DFT results

Calculations on Ti6NbIn5 (Cmmm) with DFT-r2SCAN yield an energy of formation of -0.2 eV/atom.
Calculations on KCoScF6 (P312, no. 149) with r2SCAN+U shifted to the HSE06 gap yield an onset of direct absorption at 1 per μm of 6.28 eV, a calculated onset above band gap of 1.06 eV, an onset of direct absorption at 10 per μm of 7.99 eV, a direct absorption at 589 nm of 0.00 per μm and an efficiency of an ideal solar cell 0.5 μm thick by direct absorption of 0.0 %.
Calculations on BaGa2Sb2 (Pnma, no. 62) with r2SCAN+rVV10 yield a mean Bader basin volume (Ba) of 28.0 Å³, a mean Bader basin volume (Ga) of 20.4 Å³ and a mean Bader basin volume (Sb) of 38.3 Å³.
Calculations on La2CoP (Amm2, no. 38) with DFT-r2SCAN yield a states at the Fermi level of 0.47 per eV per atom.
With r2SCAN+rVV10, we obtain for Ag2IF (Cmce, no. 64) a mean Bader charge (Ag) of 0.53 e, a mean Bader charge (I) of -0.29 e and a mean Bader charge (F) of -0.76 e.
Calculations on Ba2Sr6MnTi7O24 (Cmm2, no. 35) with r2SCAN+U yield an electron density of states mass of 3.9 m_e, an effective density of conduction states at 300 K of 1.9e+20 per cm³, a distance to the next conduction band of its spin of 0.00 eV, a hole mass of 2.0 m_e, a hole density of states mass of 4.8 m_e and an effective density of valence states at 300 K of 2.6e+20 per cm³.
Calculations on La2CuAu4Al3 (P-4m2) with DFT-r2SCAN yield a quadrupole coupling size (Cu) of 24.6 MHz and a highest NQR line (Cu) of 12.3 MHz.
With DFT-r2SCAN, we obtain for Mg8Rh2Pt (C2/m, no. 12) a mean Bader charge (Mg) of 1.48 e, a mean Bader charge (Rh) of -3.89 e and a mean Bader charge (Pt) of -4.04 e.
Calculations on Ba6Pt2As (C2/m, no. 12) with r2SCAN+rVV10 yield a plasma frequency of 1.51 eV, a rms Fermi velocity of 2.99 ×10⁵ m/s, a resistivity times mean free path of 67.9 ×10⁻¹⁶ Ω m², a lowest plasma frequency of 1.33 eV, a highest plasma frequency of 1.61 eV and a resistivity times mean free path along best axis of 61.4 ×10⁻¹⁶ Ω m².
With DFT-r2SCAN, we obtain for Ti4CrAl3 (P4/mmm, no. 123) (remark: metallic, and in good metals electrons carry most of the heat) a bulk over shear modulus of 2.17, a longitudinal sound speed of 6.81 km/s, a transverse sound speed of 3.64 km/s, a mean sound speed of 4.06 km/s, a Debye temperature of 484 K and a minimum lattice thermal conductivity of 1.3 W/(m K).
Calculations on Ca2Ir3PtGa4 (P-4m2, no. 115) with DFT-r2SCAN yield a shear modulus of 35.4 GPa, a Young's modulus of 97.5 GPa, a Poisson ratio of 0.38, a density of 10.3 g/cm³, a hydrostatic bulk modulus of 130 GPa and a universal anisotropy index of 0.25.
With r2SCAN+U, we obtain for CoP2O6 (C2/c) a shear modulus of 51.1 GPa, a Young's modulus of 128 GPa, a Poisson ratio of 0.26, a density of 3.50 g/cm³, a hydrostatic bulk modulus of 86.1 GPa and a universal anisotropy index of 0.55.
With DFT-r2SCAN, we obtain for YScF6 (Fm-3m, no. 225) a mean electron mass of 2.40 m_e.
Calculations on Ca2NiIrZn (Imm2) with DFT-r2SCAN yield an electrons per atom (filled shells, Ni 3d) of 9.1, a band centre from the Fermi level (filled shells, Ni 3d) of -1.46 eV, an electrons per atom (filled shells, Ir 5d) of 8.7, a band centre from the Fermi level (filled shells, Ir 5d) of -2.25 eV, an electrons per atom (filled shells, Zn 3d) of 10 and a band centre from the Fermi level (filled shells, Zn 3d) of -7.19 eV.
With DFT-r2SCAN, we obtain for ZrPd7Ga2 (I4/mmm, no. 139) an electrons per atom (filled shells, Zr 4d) of 2.7, a band centre from the Fermi level (filled shells, Zr 4d) of -3.31 eV, an electrons per atom (filled shells, Pd 4d) of 9.3, a band centre from the Fermi level (filled shells, Pd 4d) of -3.30 eV, an electrons per atom (filled shells, Ga 4s) of 1.2 and a band centre from the Fermi level (filled shells, Ga 4s) of -7.18 eV.
With r2SCAN+rVV10 shifted to the HSE06 gap, we obtain for CaLaAgTeSe2 (Cmcm, no. 63) a refractive index at long wavelengths of 2.66, an electronic permittivity of 7.07, a refractive index at 589 nm of 2.96, a birefringence at long wavelengths of 0.037, a birefringence at 589 nm of 0.058 and an onset of direct absorption at 1 per μm of 2.43 eV.